DFT results

Task: estimate the r2SCAN+rVV10 result for the etch step CH2F2(g) → CH2F (on 1 Cu) + F (on 1 Cu), with the surface's Cu-Cu and Cu-Cu formed (CH2F2 breaking its C-F bond) on Cu$_2$O(111) (clean surface) (1.24 nm² cell) (remark: the saddle covers only a later part of the step; the surface is metastable, as it has a lower form).
Answer: F-C distance at the transition state (a bond that the reaction breaks) 2.05 Å and lower bound on the transition state's imaginary frequency 305 cm-1

Q: What does r2SCAN+rVV10 give for the etch step COF2(g) → COF (on 1 Ga and 1 O) + F (on 2 Zn), with the surface's O-Ga and In-O formed (COF2 breaking its C-F bond) on unpassivated surface of amorphous InGaZnO$_4$ (1.16 nm² cell) (remark: one patch of a glass that a learned potential made; the saddle covers only a later part of the step)?
A: The F-C distance at the transition state (a bond that the reaction breaks) is 1.46 Å.